B in bcc W (at the Σ7 (321)[-111] STGB), interstitial, 1.06 solute atoms/nm² | r2SCAN | closest B-W approach 2.17 Å | Bader charge of the B solute -1.08 e | Δδn (normal expansion, relative to clean GB) 0.05 Å